{"formula": "LaPd₈Ga₄", "sg": "I4/mmm", "xc": "r2SCAN", "reflectance at a wavelength of 450 nm [%]": 54, "reflectance at a wavelength of 550 nm [%]": 54, "reflectance at a wavelength of 633 nm [%]": 58, "reflectance at a wavelength of 650 nm [%]": 58}
{"formula": "Rb3NaAg2As2", "sg": "Pm", "xc": "r2SCAN+rVV10", "m_h* (⊥ ab plane) [m_0]": 2.2, "m_h* along b [m_0]": 3.1, "a-axis hole mass m_h,a [m_0]": 6.8}
{"formula": "Ir2GeSi", "sg": "Pmn21", "xc": "r2SCAN", "unscreened Drude plasma energy [eV]": 4.74, "minimum principal-axis bare plasma energy ħω_p,min [eV]": 2.99, "lowest plasmon energy [eV]": 21.57, "α_s (opaque sample) [%]": 53, "T_vis of a 10 nm film [%]": 36, "spectral extent of optical hyperbolicity [eV]": 0.42}
{"formula": "Ba₂EuSbO₆", "sg": "Fm3̄m", "xc": "HSE06", "calculated band gap [eV]": 3.61}